When a substitutional titanium impurity at the hafnium site complexed with the nitrogen interstitial in m-HfO2 (charge +2, C1 symmetry, atom: the defect's N, with 2 O, 3 Hf and 1 Ti as neighbours) is calculated with DFT (r2SCAN), the single-atom (Einstein) wavenumber (stiffest axis, with all other atoms held) is 901 cm-1, the single-atom (Einstein) wavenumber (middle axis, with all other atoms held) is 763 cm-1 and the single-atom (Einstein) wavenumber (softest axis, with all other atoms held) is 298 cm-1. When Si cluster model SiH(SiH3)2-H undergoing Si-H oxidation by aqueous HO2⁻ (2 further explicit waters, etchant at 1 mol/L, multistep oxidation) is calculated with r²SCAN-D4/SMD//B3LYP-D4 (remark: this method missed its lab check), the Gibbs energy of the reactant complex relative to the separated reactants (25 °C) is 28.6 kJ/mol, the Gibbs energy of the first transition state relative to the separated reactants (Si-O forms, 25 °C) is 31.8 kJ/mol, the Gibbs energy of the intermediate relative to the separated reactants (adduct, 25 °C) is 23.2 kJ/mol, the Gibbs energy of the second transition state relative to the separated reactants (H-O forms, Si-H breaks, O-O breaks and H transfer, 25 °C) is 39.3 kJ/mol and the Gibbs energy of the product complex relative to the separated reactants (25 °C) is -409.2 kJ/mol. When the bound P–vacancy pair, with the vacancy on the N site, in cubic NTi (space group #225) is calculated with PBEsol on rescaled r²SCAN geometries (remark: not checked against measurements; the small cell strains the interstitial, raising its energy), the log10 of the vacancies per host atom needed to trap half of the P (100 °C) is -90.1, the log10 of the vacancies per host atom needed to trap half of the P (400 °C) is -49.6 and the log10 of the vacancies per host atom needed to trap half of the P (800 °C) is -30.8. We ran DFT (r2SCAN) on PdSi (space group Pnma) (MnP-type structure, axes b < a < c, in shear on (101) along [010], other stresses relaxed) and found that its volume change (at 1.4% shear strain) is 0.0 %, its volume change (at 3.5% shear strain) is 0.1 %, its volume change (at 7% shear strain) is 0.3 %, its volume change (at 10.5% shear strain) is 0.7 %, its volume change (at 12.2% shear strain) is 0.9 % and its volume change (at 14% shear strain) is 1.1 %. When cubic Al3Sc (space group #221) (L12 structure, in shear on (001) along [100], other stresses relaxed) is calculated with DFT (r2SCAN) (remark: past the first instability in r2SCAN), the strain normal to the plane (at 24.5% shear strain) is 5.7 %, the strain normal to the plane (at 28% shear strain) is 6.9 % and the strain normal to the plane (at 29.8% shear strain) is 7.5 %. When a single W adatom on the Cu(111) surface alloy with 25 at.% Bi in the outermost layer is calculated with DFT (PBEsol) (remark: the same calculation in r2SCAN+rVV10 missed its lab check on metal adatoms; the adatom is metastable, as it's lower once it enters or rearranges the surface; functionals disagree on its spin; the added element's arrangement is assumed), the adsorption energy from the free atom (negative if bound) is -4.415 eV. When perovskite BaTiO3 with 4 Ba replaced by Bi and 4 Ti by Sc in a supercell of 8 formula units (one quasi-random cell, stress-free) is calculated with DFT-LDA (remark: not checked against measurements), the energy relative to 0.5 perovskite BaTiO3 + 0.5 perovskite BiScO3 is 121.2 meV per formula unit. When a substitutional manganese impurity at the gallium site in beta-Ga2O3 (space group #12) (octahedral Ga site, charge +1, 3 unpaired electrons) is calculated with hybrid DFT (HSE06), the distance from Mn to O (the 3 nearest O) is 1.88 Å, the stretching force constant between Mn and O (the 3 nearest O) is 7.4 eV/Å², the distance from Mn to O (the 4th nearest O) is 1.93 Å, the stretching force constant between Mn and O (the 4th nearest O) is 5.6 eV/Å², the distance from Mn to O (the 5th to 6th nearest O) is 1.97 Å and the stretching force constant between Mn and O (the 5th to 6th nearest O) is 3.5 eV/Å². We ran DD-r²SCAN on a vacant zinc site complexed with the hydrogen interstitial in wurtzite OZn (net spin 1 μB at charge 0 and 0 μB at charge -1) (remark: the carrier changes its orbital on the way; such barriers missed their lab check, and real ones can be far lower) and found that its classical capture barrier from the configuration-coordinate curves (electron capture at charge 0) is 0.31 eV, its Marcus capture barrier (electron capture at charge 0) is 0.51 eV and its Marcus capture barrier (hole capture at charge -1) is 0.03 eV. When an O atom (bonded to 1 In and 3 Zn; 3.60 Å from the defect) at interstitial H (charge +1; as a hydroxyl; nearest metals In at 2.6 Å, In at 2.7 Å, In at 2.8 Å, Zn at 3.0 Å and In at 3.1 Å) in amorphous In-Zn oxide (In:Zn = 1:1) is calculated with DFT (r2SCAN) (remark: such values missed their lab check; a learned potential made the glass), the quadrupole coupling C_Q of ¹⁷O is 2.97 MHz and the field-gradient asymmetry η is 0.82. We ran TASK on interstitial H near the interface of SiO2 on the polar faces of Al0.25Ga0.75N (1.5 Å into the amorphous SiO2 from interface 1, the metal face, (0001), of Al0.25Ga0.75N against SiO2, bonded to 1 N at charge +1, bonded to 1 Al at charge -1) (remark: one site in one model; a metastable level in HSE06; the H stays a proton, with its electrons on the stack's own atoms; the same calculation in HSE06 missed its lab check) and found that its transition level above valence band of Al0.25Ga0.75N (0/-1) is 0.78 eV. We ran hybrid DFT (HSE06) on a substitutional lanthanum impurity at the hafnium site complexed with the hydrogen interstitial in ordered Hf0.5Zr0.5O2 (space group #7) (polar orthorhombic phase, Hf and Zr in alternate (001) planes, charge -1, spin 1/2, about C1 symmetry, nucleus: Zr with 7 O at 2.03 to 2.30 Å, 3.53 Å from the atom with the most spin) (remark: hardly checked against measurements for such a metal; this charge is never the stable one; much of the isotropic part may be the PAW potential's error; the isotropic part is numerically unsure by about 3 MHz; the orbital term is left out, and may be large; the isotropic part lacks core polarization) and found that its principal ⁹¹Zr hyperfine value (smallest in size) is -10.4 MHz, its principal ⁹¹Zr hyperfine value (middle in size) is -11.5 MHz and its principal ⁹¹Zr hyperfine value (largest in size) is -13.0 MHz. When the product complex of the gas-phase ligand exchange Pt(MeCp)(CH3)3 + TiCl4 → Pt(MeCp)(CH3)2Cl + Ti(CH3)Cl3 (singlet) is calculated with ωB97X-D3(BJ), the Pt-C distance (bond that the reaction breaks) is 6.01 Å, the Pt-C Mayer bond order (bond that the reaction breaks) is 0.00, the Ti-Cl distance (bond that the reaction breaks) is 2.67 Å, the Ti-Cl Mayer bond order (bond that the reaction breaks) is 0.39, the Pt-Cl distance (bond that the reaction forms) is 2.34 Å and the Pt-Cl Mayer bond order (bond that the reaction forms) is 0.61. We ran DFT (r2SCAN) on N on S's site next to Nb on W's site in 2H-WS2 (space group P63/mmc) (2H polytype, at the measured lattice, charge 0, Cs symmetry, local vibrational mode: the 4th highest of 5, mostly of atoms other than the defect's N, in a phonon gap) and found that its share of the mode's kinetic energy (on a Nb 2.04 Å from the defect's N) is 0.47, its share of the mode's kinetic energy (on a W 1.99 Å from the defect's N, the higher in share of 2 such) is 0.14, its share of the mode's kinetic energy (on a W 1.99 Å from the defect's N, the lower in share of 2 such) is 0.14 and its share of the mode's kinetic energy (on the defect's N) is 0.02. We ran r²SCAN molecular dynamics on the recoil ejection of O from the surface of O/Al(110) at a coverage of 17.8 atoms/nm² (kick along the outward normal to the O atom, which has 2 O-Al bonds to the surface and is outermost, 0.90 nm² cell at 0 K) (remark: not checked against measurements) and found that its outward kinetic energy left to the O once it has escaped (estimated after a recoil of 10.77 eV) is 0.26 eV and its outward kinetic energy left to the O once it has escaped (estimated after a recoil of 12.95 eV) is 2.89 eV. We ran r²SCAN+rVV10 on the band of the bend of OH bonded to Si (mixed with the bend of OH bonded to Ru and Si; Si-O stretch of OH bonded to Si; the higher in wavenumber of 2 such; one mode per cell) at the reacting site before the step O-H* + O-Ru(C5H5)* → (O)2Ru* + CpH (earlier: RuCp2 binds at O-H and loses Cp as CpH) on amorphous SiO2 surface model (OH coverage = 4.1 nm⁻²) (1.5 nm² cell) (remark: such values missed their lab check in r2SCAN+rVV10; one small patch, and a learned potential made the glass) and found that its harmonic wavenumber is 992 cm-1. We ran rev-vdW-DF2//r²SCAN+rVV10 on the reaction N-H* + Ge(NMe2)4 → N-Ge(NMe2)3* + HNMe2 (first ligand exchange) on (0001) surface of β-Si3N4 covered with NH2 (6.0 nm⁻²) and NH (6.0 nm⁻²) (1.50 nm² cell) (remark: r2SCAN+rVV10 missed its lab check on barriers) and found that its activation barrier (from the adsorbed state) is 1.91 eV, its transition-state energy (relative to the separated reactants) is 1.25 eV, its reverse barrier (from the adsorbed products) is 1.85 eV and its overall barrier (largest rise from any state to a later one, desorption included) is 1.91 eV. We ran rev-vdW-DF2 on the band of the N-H stretch of NH bonded to three Al (one mode per cell) at the reacting site before the step N-H* + N-Hf(NH2)3* → (N)2Hf(NH2)2* + NH3 (earlier: HfCl4 binds at N-H and loses Cl as HCl, then NH3 replaces the grafted group's Cl with NH2, releasing HCl (three times)) on AlN(10-10), with one NH2 on each top Al and one H on each top N (0.9 nm² cell) and found that its mean length of the stretching bonds is 1.032 Å. When the protonolysis reaction VCl4(g) + CH3OH(g) → V(CH3O)Cl3(g) + HCl(g) is calculated with ωB97X-D3(BJ), the H-Cl distance (new bond in the second product) is 1.28 Å and the H-Cl Mayer bond order (new bond in the second product) is 0.99. We ran harmonic transition-state theory on RPBE//rev-vdW-DF2 on N2H4* → NH2NH* + H* on Mo(321) precovered with 3.0 (CH3)3CN/nm² (1.67 nm² cell) (remark: the layer has a lower arrangement that the search missed; the search may have missed a lower arrangement of the layer; any barrier to entering the layer is left out) and found that its log10 of the reaction probability per collision from the gas (300 °C, if the layer doesn't block it) is -4.1. We ran B3LYP-D4/C-PCM on the second intermediate in the aqueous cleavage of the Si-N bond of Si(NHSiH3)(NH2)2-NHSiH3 (a cluster model of silicon nitride) by H2PO4⁻ (3 further explicit waters, etchant at 1 mol/L, associative path; at this point: adduct) and found that its Si-N distance (bond to the leaving group) is 1.742 Å, its Si-O distance (new bond) is 1.657 Å and its angle between the new bond and the bond to the leaving group is 109 degrees. When the intermediate in the aqueous cleavage of the Si-Si bond of Si(OH)-Si at a corner of a ten-atom cage cut from silicon and capped with H, as on a (111) face (a cluster model of silicon) by OH⁻ with N(CH3)4⁺ (3 further explicit waters, etchant at 1 mol/L, its parts already together, direct path with no adduct; at this point: with the bond broken and a new group on the center) is calculated with ωB97M-V/SMD//B3LYP-D4, the intrinsic atomic orbital charge on the central Si is 1.09 e and the intrinsic atomic orbital charge on the leaving Si is -0.31 e. When the gas-phase dissociative electron attachment e⁻ + Cr(C2Me2)(CO)4 → Cr(C2Me2)(CO)3⁻ + CO (C2Me2: 2-butyne) is calculated with PBE0-D3(BJ)//ωB97X-D3(BJ) (remark: not checked against measurements; the double hybrid and the other functionals disagree), the thermochemical threshold energy at 0 K is 0.02 eV. When Ni on Al's site in rhombohedral LaAlO3 (space group R-3c) (net spin 0 μB at charge +1 and 1 μB at charge 0) is calculated with DD-r²SCAN, the transition level above valence band (+1/0) is 1.48 eV and the transition level below conduction band (+1/0) is 4.77 eV.